Simulation summary

Task: estimate the the RPA on two polymorphs (on r2SCAN's orbitals) result for 2H-tungsten ditelluride.
Answer: energy above the other polymorph in the random phase approximation -1 meV/atom

Task: estimate the the RPA on two polymorphs (on r2SCAN's orbitals) result for anatase HfO2 (I41/amd).
Answer: energy above the other polymorph in the random phase approximation 47 meV/atom

Q: What does the RPA on two polymorphs (on r2SCAN's orbitals) give for cobalt(III) oxide (No. 12)?
A: The energy above the other polymorph in the random phase approximation is 231 meV/atom.

Task: estimate the the RPA on two polymorphs (on r2SCAN's orbitals) result for KAgSe (No. 194).
Answer: energy above the other polymorph in the random phase approximation -16 meV/atom